At the DFT-r2SCAN level, monoclinic BrTe in #12 shows a high-frequency dielectric constant ε∞ (r2SCAN) of 9.77.

According to DFT-r2SCAN, orthorhombic disulfur dibromide in #41 has a high-frequency dielectric constant ε∞ (r2SCAN) of 4.34.

According to DFT-r2SCAN, monoclinic Cd2MgTe3 in #9 has a high-frequency dielectric constant ε∞ (r2SCAN) of 6.44.

At the DFT-r2SCAN level, Ag3PSe4 in Pmn21 shows a high-frequency dielectric constant ε∞ (r2SCAN) of 8.44.

According to DFT-r2SCAN, tetragonal Al2MgN4Si in #121 has a high-frequency dielectric constant ε∞ (r2SCAN) of 4.22.

At the DFT-r2SCAN level, β-indium monoselenide shows a high-frequency dielectric constant ε∞ (r2SCAN) of 7.08. Experiment gives InSe (P63/mmc) an electronic permittivity of 6.7 (β, in the basal plane, 298 K, Lorentz oscillator reflectance fit).

At the DFT-r2SCAN level, tetragonal BeGeP2 in #122 shows a high-frequency dielectric constant ε∞ (r2SCAN) of 9.57.

According to DFT-r2SCAN, hexagonal GeHo3LiS7 in #173 has a high-frequency dielectric constant ε∞ (r2SCAN) of 6.63.